crystal	symmetry	case	method	remark	result
Ti4Te5	I4/mmm	-	r2SCAN+rVV10	the magnetic order is undecided	largest atomic magnetic moment 0.07 μB; spontaneous magnetization 0.00 T; modulus of the electron spin polarization P(E_F) 0.00 %; lowest energy among non-FM spin configurations, referenced to FM 0.0 meV per magnetic atom
Pd₂Co₃V	C2/m	-	r2SCAN meta-GGA	the magnetic order is undecided	net magnetization 0.0 μB/atom
monoclinic NiYO₃	-	start: HSE06	spin-polarised G0W0 from HSE06 (with r2SCAN+U's spin-orbit coupling added)	-	QP band gap E_g (G0W0/HSE06, with SOC) 1.52 eV; exchange splitting of the conduction band minimum from G0W0 on top of HSE06 including spin-orbit coupling 0.88 eV; E(lowest empty d) − E_CBM (G₀W₀/HSE06 + SOC) 0.00 eV
Cu2CdSnTe3Se	Cm	-	r2SCAN+rVV10	-	modulus of rigidity (G) 21 GPa; E-modulus 55 GPa